compound	symmetry	functional	Drude plasma energy ħΩ_p [eV]	RMS Fermi velocity [×10⁵ m/s]	ρ·λ [×10⁻¹⁶ Ω m²]	minimum plasma energy ħω_p [eV]	largest principal value of ωp [eV]	product of resistivity and electron mean free path along the most favourable axis [×10⁻¹⁶ Ω m²]
CrGa	R-3m	r2SCAN	1.86	2.48	37.9	1.77	2.02	34.2
Mg2PdSn2	C2/m	r2SCAN	4.35	6.88	19.7	3.23	5.48	13.8
TiNbC	P3m1	r2SCAN	3.07	3.00	16.6	3.02	3.09	16.0
TiV2Pt	Ama2	r2SCAN	2.42	2.31	21.1	2.14	2.78	17.1